| compound | system | functional | donor level below the CBM (DD-RSH-CAM) [eV] | distance of the deepest charge transition level from the closer band edge, calculated with DD-RSH-CAM [eV] |
|---|---|---|---|---|
| dolomite-type MgSn(BO₃)₂ | missing O atom (VO) | the study of a defect in DD-RSH-CAM (with r2SCAN's lattice and size correction) | 3.75 | 3.75 |